{"formula": "Cu2ZnGa2Se5", "sg": "Cm", "xc": "optPBE-vdW", "volume per atom [Å³/atom]": 23}
{"formula": "Hf2CrN", "sg": "#194", "xc": "RPA@PBEsol", "remark": "not the ground state; doubtful: it includes the strain energy of another functional's geometry", "enthalpy of formation [eV atom⁻¹]": -0.7}
{"formula": "In2Al3N5", "sg": "#166", "xc": "PET-OMat-S (machine-learned potential)", "mean κ_lat (T = 300 K) [W/m·K]": 7.792, "κL (⊥ c, 300 K) [W/m·K]": 8.726, "c-axis κ_lat at 300 K [W/m·K]": 5.923, "direction-averaged lattice contribution to the thermal conductivity at 300 K with every element isotopically pure [W/m·K]": 7.798}
{"formula": "AlGaS3", "sg": "#9", "xc": "DFT-PBEsol", "B0 [GPa]": 34}
{"formula": "Mn6GaSn2Si3", "sg": "Cmmm", "case": "at 16 GPa", "xc": "DFT (LDA)", "electronic density of states near the Fermi level (within about 0.4 eV) [states/eV per atom]": 1.093, "degree of spin polarisation around EF [%]": 2.42, "largest local spin magnetic moment μ_spin [μ_B]": 0.723}
{"formula": "ferroselite (iron diselenide)", "case": "at a pressure of 2 GPa", "observed": "FeSe2 (Pnnm) at ambient pressure: band gap 0.9 eV", "xc": "hybrid DFT (HSE06)", "theoretical electronic band gap [eV]": 1.6}
{"formula": "yttrium orthoaluminate (YAlO3)", "sg": "#167", "observed": "YAlO3 (perovskite, Pnma): density 5.35 g/cm³ (from unit-cell volume)", "xc": "DFT-PBEsol", "crystal density [g/cm3]": 5.417, "average nearest-neighbor distance [angstrom]": 1.956, "cell length a [angstrom]": 5.257, "unit cell dimension c [angstrom]": 12.60, "average nearest-neighbor distance at the 12-coordinate Y site [angstrom]": 2.625}
{"formula": "Ga3Al4N7", "sg": "#160", "xc": "DFT-PBEsol", "volume per atom [Å³/atom]": 11}
{"formula": "In4LaY", "sg": "#216", "xc": "PET-MAD-S 1.6 (machine-learned potential)", "remark": "without LO-TO splitting", "top zone-centre optical mode [cm^-1]": 187}
{"formula": "YAlGa", "sg": "P-6m2", "case": "on the lattice of YAlSi", "xc": "DFT (r2SCAN)", "theoretical electronic band gap [eV]": 0.0}
{"formula": "La3Au3SbAs2H3", "sg": "#146", "xc": "hybrid DFT (HSE06)", "remark": "without LO-TO splitting", "top zone-centre optical mode [cm^-1]": 1314}
{"formula": "Pt5Pd", "sg": "#65", "case": "shear strain of +1.5% between the [001] and [100] directions", "xc": "DFT (r2SCAN)", "average nearest-neighbor distance [angstrom]": 2.760, "shortest bond length from Pt to its first coordination sphere [angstrom]": 2.760, "maximum first-shell Pt–neighbour separation r_max [angstrom]": 2.810}